DFT results

formula  system  method  remark  result
Zr3GeO8 (001)/Sb2Te3 (0001) stack  -  r²SCAN+rVV10  -  W_sep 0.34 J/m²; minimum atom–atom distance between film and substrate 3.19 Å
FeNi3 (110)/Te (10-10) stack  -  r²SCAN+rVV10  -  minimum atom–atom distance between film and substrate 2.44 Å; interfacial dipole energy -0.19 eV
HgxZn1−xS (x = 0.375)/Ge, (110) orientation, at the in-plane lattice constant of Ge  -  HSE06 + SOC  -  valence band lineup (Hg0.375Zn0.625S measured from Ge) -1.522 eV; calculated Eg(Hg0.375Zn0.625S) 1.799 eV; calculated Eg(Ge) 0.716 eV
interfacial bismuth impurity on silicon lattice sites, CoSi2(001) on Si(001), sevenfold interface  at a coverage of 1.69 × 10¹⁴ atoms cm⁻²  r2SCAN  an idealized interface; this method failed its lab check  electron barrier change due to interface doping, ΦBn(doped) − ΦBn(clean) -0.43 eV
ferroelectric orthorhombic ZrO2 (110)/Ag (110) stack  -  r²SCAN+rVV10  this method missed its lab check  normal component of the film's electronic dielectric tensor 5.11
Ca3VN3 (001) on Ga2Te5 (101)  -  r²SCAN+rVV10 with HSE06 band edges  -  valence band lineup (Ca3VN3 measured from Ga2Te5) -0.38 eV; conduction band lineup (Ca3VN3 measured from Ga2Te5) 0.03 eV
Sn (100)/N-terminated MoN (11−20) stack  -  r²SCAN+rVV10  -  W_sep 0.83 J/m²; effective work of adhesion min(W_sep, 2γ_metal) 0.83 J/m²; wetting angle 67 °; interfacial separation 2.16 Å
Pd2Ga contact to Ge (100)  -  r²SCAN with HSE06 band edges  this method failed its lab check  n-type barrier height 0.58 eV; p-type barrier height 0.07 eV
Cu (111)/P (010) stack  -  r²SCAN+rVV10  -  minimum atom–atom distance between film and substrate 2.31 Å; interfacial dipole energy 0.33 eV
hexagonal BN (0001)/WSi2 (110) stack  -  r²SCAN+rVV10  this method missed its lab check  out-of-plane static dielectric constant of the film 3.26
TaSi2 (10-10)/ScAl3 (110) stack  -  r²SCAN+rVV10  -  W_sep 2.99 J/m²; minimum atom–atom distance between film and substrate 2.44 Å; work function difference (TaSi2 minus ScAl3) 0.20 eV
monolayer ZrS2 on Nb2CS2  -  r²SCAN+rVV10 with HSE06 band edges  this method failed a lab check: a barrier's change between two contacts, against spectra  n-type barrier height 0.674 eV; p-type barrier height 1.312 eV
amorphous SiO2/largely crystalline HfO2 with a mixed oxide layer of 75% Lu and 25% Be  -  r2SCAN  a learned potential made the glass  threshold voltage shift ΔVth -0.246 V; thickness gain 2.124 Å; excess energy per cation over the crystalline oxide 0.248 eV
Ni (111)/LaCuOSe (101) stack  -  r²SCAN+rVV10  this method failed a lab check: work of separation  W_sep 1.67 J/m²
Cr3C2 (001) contact to AlInP2 (112) [zincblende (110)]  -  r²SCAN+rVV10 with HSE06 band edges  this method failed a lab check: a barrier's change between two metals on one substrate  n-type barrier height 0.84 eV; p-type barrier height 1.35 eV
PdIn contact to AlGaAs2 (001)  -  r2SCAN  -  interfacial energy σ 0.90 J/m²
amorphous Y0.7Ti0.3O1.65 on GaN  -  r²SCAN with hybrid band edges  a learned potential made the glass  VBO (barrier for holes) 1.059 eV
ScSn2 contact to Cd2SeTe (001)  -  r2SCAN  -  interfacial energy σ -0.55 J/m²
Si with an a-Ga0.6Al0.4O1.09N0.27 overlayer  -  dielectric-dependent PBE0  a learned potential made the glass; this method failed its lab check  calculated band gap of the dielectric 4.352 eV
P21/c NdCuS2(001) on I41/a CaMoO4(112)  -  r²SCAN+rVV10  -  W_sep 1.13 J/m²; minimum atom–atom distance between film and substrate 2.45 Å; interfacial dipole energy 0.63 eV
PbSe (110) on Ba2TiO4 (10-1)  -  r²SCAN+rVV10 with HSE06 band edges  -  valence band lineup (PbSe measured from Ba2TiO4) 2.71 eV
F-43m CdSe(100) on I-42d ZnSnAs2(100), fit 3  -  r²SCAN+rVV10 with HSE06 band edges  not checked against measurements  valence band lineup (CdSe measured from ZnSnAs2) -0.74 eV; conduction band lineup (CdSe measured from ZnSnAs2) 0.01 eV
AlxGa1−xP (x = 0.5)/Al0.1875Ga0.8125P0.875Sb0.125, (001) orientation, at the in-plane lattice constant of Al0.5Ga0.5P  -  HSE06 + SOC  -  conduction band lineup (Al0.1875Ga0.8125P0.875Sb0.125 measured from Al0.5Ga0.5P) 0.110 eV; valence band lineup (Al0.5Ga0.5P measured from Al0.1875Ga0.8125P0.875Sb0.125) -0.664 eV; calculated Eg(Al0.5Ga0.5P) 2.233 eV; calculated Eg(Al0.1875Ga0.8125P0.875Sb0.125) 1.679 eV
SrTiO3/AgNbxSb1−xO3 (x = 0.75), (001) orientation, at the in-plane lattice constant of AgNb0.75Sb0.25O3  -  a dielectric-dependent hybrid + SOC  -  valence band lineup (SrTiO3 measured from AgNb0.75Sb0.25O3) -0.310 eV; calculated Eg(SrTiO3) 3.439 eV; calculated Eg(AgNb0.75Sb0.25O3) 2.569 eV
Nb (110)/LiGaO2 (010) stack  -  r²SCAN+rVV10  this method failed its lab check  W_sep 2.17 J/m²; effective work of adhesion min(W_sep, 2γ_metal) 2.17 J/m²; wetting angle 97 °
ScGa contact to BeTe (001)  -  r²SCAN with HSE06 band edges  this method failed its lab check  n-type barrier height 0.91 eV; p-type barrier height 1.50 eV
As substituting for Si at the Sc3Si5(11-20)/Si(001) interface  at a coverage of 0.56 × 10¹⁴ atoms cm⁻²  r2SCAN  an idealized interface; this method failed its lab check  dopant segregation energy (interface minus Si bulk) -1.16 eV; energy of segregation to the interface from within Sc3Si5 -0.42 eV; electron barrier change due to interface doping, ΦBn(doped) − ΦBn(clean) 0.04 eV
MgB2 (0001)/rhombohedral Al2O3 (0001) stack  -  r²SCAN+rVV10  this method failed a lab check: work of separation  W_sep 1.50 J/m²
amorphous SiO2/largely crystalline HfO2 with a mixed oxide layer of 50% Lu and 50% V  -  r²SCAN with HSE06's opening  a learned potential made the glass  calculated slab band gap 3.200 eV
Mg2NF (001) on InGaAs2 (001) [zincblende (100)]  -  r²SCAN+rVV10 with HSE06 band edges  -  valence band lineup (Mg2NF measured from InGaAs2) -1.73 eV; conduction band lineup (Mg2NF measured from InGaAs2) 1.38 eV
crystalline Zr on amorphous HfSiO4 with 7 O/nm² between them  -  r2SCAN  a learned potential made the glass  workfunction of the detached gate metal 3.534 eV; unrelaxed Wad 1.882 J/m²
Er3Si5 contact to Si (100), with interfacial As  -  r2SCAN  -  interfacial energy σ 0.75 J/m²